Calculated properties

crystal, space group, case, functional, result
Li2MnF6, P-31c, +3% uniaxial strain along [0001], DFT (PBE), lattice constant a 4.977 Å; lattice parameter c 9.286 Å; ρ 3.048 g/cm3; average nearest-neighbour interatomic distance 1.893 Å; shortest Mn–neighbor distance in the first coordination shell 1.837 Å; maximum distance from Mn to its first-shell neighbors 1.837 Å
MgZnO2, P-4m2, -, DFT (PBE), lattice constant a 3.284 Å; lattice parameter c 4.550 Å; ρ 4.117 g/cm3; average nearest-neighbour interatomic distance 1.991 Å; shortest O–neighbor distance in the first coordination shell 1.985 Å; maximum distance from O to its first-shell neighbors 2.011 Å